First-principles data

With ωB97M-V/SMD//B3LYP-D4, we obtain for the second transition state in the aqueous cleavage of the Si-N bond of Si(SiH3)(NH2)2-NHSiH3 (a cluster model of silicon-rich nitride) by OH⁻ (3 further explicit waters, etchant at 1 mol/L, associative path; at this point: Si-N breaks and H transfer) a bond order (Wiberg) of the Si–N linkage to the departing fragment of 0.44, a net atomic charge of the silicon centre from intrinsic atomic orbitals of 1.40 e and an IAO charge on the leaving N of -1.05 e.

Calculations on the 2nd Si-N scission intermediate (Si nitride model cluster: Si(NH2)F2-NHSiH3, etching species: OH⁻, solvent: water) (3 further explicit waters, etchant at 1 mol/L, associative path; at this point: adduct) with ωB97M-V/SMD//B3LYP-D4 yield a bond order (Wiberg) of the Si–N linkage to the departing fragment of 0.39, a net atomic charge of the silicon centre from intrinsic atomic orbitals of 1.89 e, an IAO charge on the leaving N of -0.96 e and a Si-O WBO (newly formed bond) of 0.77.

Calculations on the fifth intermediate in the aqueous cleavage of the Si-N bond of Si(OSiH3)(NH2)2-NHSiH3 (a cluster model of silicon oxynitride) by water (helped by H3PO4) (3 further explicit waters, etchant at 1 mol/L, associative path; at this point: adduct) with ωB97M-V/SMD//B3LYP-D4 yield a bond order (Wiberg) of the Si–N linkage to the departing fragment of 0.79, a net atomic charge of the silicon centre from intrinsic atomic orbitals of 1.79 e and an IAO charge on the leaving N of -1.18 e.

With ωB97M-V/SMD//B3LYP-D4, we obtain for the first transition state in the aqueous cleavage of the Si-N bond of Si(OH)2-NH in the ring Si(OH)2NH(SiH2NH)2 (a cluster model of silicon nitride) by HF2⁻ (3 further explicit waters, etchant at 1 mol/L, associative path; at this point: Si-F forms) a bond order (Wiberg) of the Si–N linkage to the departing fragment of 0.56, a net atomic charge of the silicon centre from intrinsic atomic orbitals of 1.84 e, an IAO charge on the leaving N of -0.99 e and a Wiberg bond index of the forming Si–F bond of 0.21.

Calculations on the third transition state in the aqueous cleavage of the Si-N bond of Si(NH2)3-NHSiH3 (a cluster model of silicon nitride) by H2O2 (keeping its O-O bond) (3 further explicit waters, etchant at 1 mol/L, associative path; at this point: Si-N breaks) with ωB97M-V/SMD//B3LYP-D4 yield a bond order (Wiberg) of the Si–N linkage to the departing fragment of 0.06, a net atomic charge of the silicon centre from intrinsic atomic orbitals of 1.80 e and an IAO charge on the leaving N of -1.03 e.

With ωB97M-V/SMD//B3LYP-D4, we obtain for the third transition state in the aqueous cleavage of the Si-N bond of Si(NH2)F2-NH2 (a cluster model of silicon nitride) by acid hydrolysis with H3O⁺ (3 further explicit waters, etchant at 1 mol/L, associative path; at this point: H transfer) a bond order (Wiberg) of the Si–N linkage to the departing fragment of 0.66, a net atomic charge of the silicon centre from intrinsic atomic orbitals of 1.95 e and an IAO charge on the leaving N of -0.94 e.

With ωB97M-V/SMD//B3LYP-D4, we obtain for the intermediate in the aqueous cleavage of the Si-N bond of Si(NH2)2(OH)-N(SiH3)2 (a cluster model of silicon nitride) by OH⁻ (3 further explicit waters, etchant at 1 mol/L, associative path; at this point: adduct) a bond order (Wiberg) of the Si–N linkage to the departing fragment of 0.65, a net atomic charge of the silicon centre from intrinsic atomic orbitals of 1.74 e and an IAO charge on the leaving N of -1.32 e.

With ωB97M-V/SMD//B3LYP-D4, we obtain for the first intermediate in the aqueous cleavage of the Si-N bond of Si(NH2)3-NH2 (a cluster model of silicon nitride) by water (helped by acetic acid) (3 further explicit waters, etchant at 1 mol/L, associative path; at this point: adduct) a bond order (Wiberg) of the Si–N linkage to the departing fragment of 0.43, a net atomic charge of the silicon centre from intrinsic atomic orbitals of 1.71 e, an IAO charge on the leaving N of -0.77 e and a Si-O WBO (newly formed bond) of 0.45.